Computed values

* F atom loss from gaseous WOF4 to form WOF3: CCSD(T)//ωB97X-D3(BJ) (remark: not checked against measurements) bond dissociation energy at 0 K 5.55 eV
* I atom loss from gaseous CClI3 to form CClI2: PBE0-D3(BJ)//ωB97X-D3(BJ) (remark: not checked against measurements) bond dissociation energy at 0 K 1.50 eV
* the gas-phase dissociation InH3(NMe3) → InH3 + NMe3: PBE0-D3(BJ)//ωB97X-D3(BJ) (remark: not checked against measurements) bond dissociation energy at 0 K 0.89 eV
* H atom loss from gaseous SnH2(C2H4) to form SnH(C2H4): ωB97M-V//ωB97X-D3(BJ) (remark: not checked against measurements) bond dissociation energy at 0 K 2.61 eV
* the gas-phase dissociation Ru(C2H4) → Ru + C2H4: PBE0-D3(BJ)//ωB97X-D3(BJ) (remark: not checked against measurements; an atom's spin-orbit lowering may be too small) bond dissociation energy at 0 K 1.55 eV
* gas-phase dissociation InF3(NCMe) → InF2(NCMe) + F, NCMe: acetonitrile: ωB97M-V//ωB97X-D3(BJ) (remark: not checked against measurements) bond dissociation energy at 0 K 4.78 eV
* unimolecular gas-phase decomposition of Ru(CO)3(NH3) to Ru(CO)3 + NH3: PBE0-D3(BJ)//ωB97X-D3(BJ) (remark: not checked against measurements) bond dissociation energy at 0 K 1.46 eV
* gas-phase dissociation AlMeBr → AlMe + Br: PBE0-D3(BJ)//ωB97X-D3(BJ) (remark: not checked against measurements) bond dissociation energy at 0 K 3.09 eV
* O atom loss from gaseous RuOCl3 to form RuCl3: r2SCAN-D4//ωB97X-D3(BJ) (remark: not checked against measurements) bond dissociation energy at 0 K 4.51 eV
* unimolecular gas-phase decomposition of IrH(PF3)3 to IrH(PF3)2 + PF3: ωB97M-V//ωB97X-D3(BJ) (remark: not checked against measurements) bond dissociation energy at 0 K 2.15 eV
* gas-phase dissociation ZrMe2 → ZrMe + CH3: CCSD(T)//ωB97X-D3(BJ) (remark: not checked against measurements; a ground state's spin is unsure; spin-contaminated) bond dissociation energy at 0 K 2.84 eV
* F atom loss from gaseous MoH2F to form MoH2: ωB97M-V//ωB97X-D3(BJ) (remark: not checked against measurements) bond dissociation energy at 0 K 5.24 eV
* the gas-phase dissociation SiH(NH2)3 → Si(NH2)3 + H: CCSD(T)//ωB97X-D3(BJ) (remark: not checked against measurements) bond dissociation energy at 0 K 4.08 eV
* the gas-phase dissociation RhCp(CO) → Rh(CO) + Cp: r2SCAN-D4//ωB97X-D3(BJ) (remark: not checked against measurements; a ground state's spin is unsure) bond dissociation energy at 0 K 3.03 eV
* the gas-phase dissociation MoOBr → MoBr + O: CCSD(T)//ωB97X-D3(BJ) (remark: not checked against measurements; some of this molecule's thresholds have a large triples correction) bond dissociation energy at 0 K 6.30 eV
* the gas-phase dissociation TiCpMe2 → TiMe2 + Cp: ωB97M-V//ωB97X-D3(BJ) (remark: not checked against measurements) bond dissociation energy at 0 K 4.10 eV
* gas-phase dissociation Mo(MeCp)(CO) → Mo(CO) + MeCp: PBE0-D3(BJ)//ωB97X-D3(BJ) (remark: not checked against measurements; a ground state's spin is unsure) bond dissociation energy at 0 K 3.93 eV
* gas-phase dissociation TaCl4(NEt2) → TaCl3(NEt2) + Cl: r2SCAN-D4//ωB97X-D3(BJ) (remark: not checked against measurements) bond dissociation energy at 0 K 3.89 eV
* gas-phase dissociation Cu(nacnac)(PH3) → Cu(nacnac) + PH3, nacnac: N,N'-dimethyl-2,4-pentanediiminato: ωB97M-V//ωB97X-D3(BJ) (remark: not checked against measurements) bond dissociation energy at 0 K 1.03 eV
* gas-phase dissociation GaMe(NHtBu) → GaMe + NHtBu: PBE0-D3(BJ)//ωB97X-D3(BJ) (remark: not checked against measurements) bond dissociation energy at 0 K 1.86 eV
* H atom loss from gaseous FeH(CO) to form Fe(CO): PBE0-D3(BJ)//ωB97X-D3(BJ) (remark: not checked against measurements; a ground state's spin is unsure) bond dissociation energy at 0 K 3.05 eV
* Br atom loss from gaseous LaBr2(NH2) to form LaBr(NH2): PBE0-D3(BJ)//ωB97X-D3(BJ) (remark: not checked against measurements) bond dissociation energy at 0 K 4.72 eV
* the gas-phase dissociation TiCl4(NMe3) → TiCl3(NMe3) + Cl: B2GP-PLYP-D3(BJ)//ωB97X-D3(BJ) (remark: not checked against measurements) bond dissociation energy at 0 K 3.18 eV
* Rh(O2CH)(g) dissociating to Rh(g) and O2CH(g): B2GP-PLYP-D3(BJ)//ωB97X-D3(BJ) (remark: not checked against measurements; a ground state's spin is unsure; an atom's spin-orbit lowering may be too small) bond dissociation energy at 0 K 3.82 eV
* gas-phase dissociation B(NHMe)3 → B(NHMe)2 + NHMe: PBE0-D3(BJ)//ωB97X-D3(BJ) (remark: not checked against measurements) bond dissociation energy at 0 K 4.87 eV
* the gas-phase dissociation MeNH2 → CH2NH2 + H, parent molecule: methylamine: r2SCAN-D4//ωB97X-D3(BJ) (remark: not checked against measurements) bond dissociation energy at 0 K 3.70 eV
* gas-phase dissociation Se(SiMe3)F → Se(SiMe3) + F: r2SCAN-D4//ωB97X-D3(BJ) (remark: not checked against measurements) bond dissociation energy at 0 K 3.30 eV
* gas-phase dissociation Ni(CO)2(NCMe) → Ni(CO)2 + MeCN, NCMe: acetonitrile: B2GP-PLYP-D3(BJ)//ωB97X-D3(BJ) (remark: not checked against measurements) bond dissociation energy at 0 K 1.35 eV
* unimolecular gas-phase decomposition of HfCl4(AsH3) to HfCl4 + AsH3: r2SCAN-D4//ωB97X-D3(BJ) (remark: not checked against measurements) bond dissociation energy at 0 K 0.25 eV
* the gas-phase dissociation SBr2 → SBr + Br: B2GP-PLYP-D3(BJ)//ωB97X-D3(BJ) (remark: not checked against measurements) bond dissociation energy at 0 K 1.99 eV
* H atom loss from gaseous RuH2Cl to form RuHCl: ωB97M-V//ωB97X-D3(BJ) (remark: not checked against measurements; a species has a lower, rearranged form; a ground state's spin is unsure) bond dissociation energy at 0 K 2.57 eV
* gas-phase dissociation Mo(NtBu)2Cl2 → Mo(NtBu)Cl2 + NtBu: PBE0-D3(BJ)//ωB97X-D3(BJ) (remark: not checked against measurements; the double hybrid and the other functionals disagree) bond dissociation energy at 0 K 4.29 eV